Within DFT-r2SCAN, a (110)-oriented surface of tetragonal TiTa4Mo5 (P4/mmm, No. 123) (9.0 Å thick film) is found to have a work function of 4.68 eV.
A neutral N interstitial in Ga2AlBN4 (P-42m) (32-atom cell) was studied in DFT (LDA), where its net spin moment of the cell equals 1 μB and its largest spin moment on one atom equals 0.508 μB.
Ni(Ta) in θ-TaN (P-6m2, No. 187) (1 in every 18 substituted) was studied in r²SCAN+rVV10, where its substitution energy equals 3.77 eV.
Within r²SCAN+D3(BJ), trigonal WMoCuAl9 (P312, No. 149) is found to have a density of states within about 0.4 eV of the Fermi level of 0.446 states/eV per atom.
Within r²SCAN+D3(BJ)-ATM, V(I) (q = 0) (site 1 of 2) in rhombohedral BaSrTl2I6 (R3, No. 146) (30-atom supercell, elemental reference states) (remark: doubtful: it includes the strain energy of another functional's geometry) is found to have a defect formation energy of 3.81 eV.
Within PET-OMat-S (machine-learned potential), V(Pd) (q = 0) in rhombohedral Ti4Co3Pd (R-3m, No. 166) (32-atom supercell, elemental reference states) is found to have a defect formation energy of 1.02 eV.
Within DFT-PBEsol, a neutral In vacancy (4-fold site) in CdZnIn4O8 (R3m) (28-atom cell, from the pure elements) is found to have a defect formation energy of 7.67 eV.
Within HSE06+D3, a sheet of AgNCO (P21/m) (1 layer) is found to have an ionization energy of 7.97 eV.
Within PET-MAD-S 1.6 (machine-learned potential), V(Ti) (q = 0) (site 1 of 2) in tetragonal Ti8AlC4 (I4/m, No. 87) (26-atom supercell, elemental reference states) is found to have a defect formation energy of 4.26 eV.
Al(Ge) in monoclinic W3MoGe2Si6 (C2/m, No. 12) (Al doping level: 25%) was studied in revTPSS, where its density of states within about 0.4 eV of the Fermi level equals 0.202 states/eV per atom.
monoclinic Y4AsPSe2 (P2/m, No. 10) was studied in DFT (LDA), where its density of states within about 0.4 eV of the Fermi level equals 0.324 states/eV per atom.
Within DFT-r2SCAN, In4PAsSb2 (Amm2) is found to have a volume of 31.0 Å³/atom.
An atomically thin sheet of monoclinic WSTe (Pm, No. 6) (thickness 1 layer) was studied in sX-LDA, where its calculated smallest direct gap equals 1.423 eV.
Within HISS, V(In) (q = 0) (site 7 of 7) in monoclinic In7P2Sb5 (Cm, No. 8) (42-atom supercell) (remark: doubtful: a hybrid seldom loses a moment, so this one has probably kept a false state from its start) is found to have a calculated gap between filled and empty levels of 0.000 eV, a net spin moment of the cell of 0.000 μB and a largest spin moment on one atom of 0.589 μB.
Within DFT-PBEsol, a (110)-oriented film of GdCu (roughly 12 Å in thickness, outermost Cu sites occupied by Mg) is found to have a density of states within about 0.2 eV of the Fermi level of 1.180 states/eV per atom, a spin polarisation near the Fermi level of 6.13 % and a largest spin moment on one atom of 7.160 μB.
A (100)-oriented surface of tetragonal Ca2Mg5Y (I4/mmm, No. 139) (5.3 Å thick film) was studied in DFT-r2SCAN, where its mean distance to the nearest neighbour equals 3.109 Å, its distance between the film's outermost nuclei equals 2.905 Å and its shortest distance between two atoms equals 2.985 Å.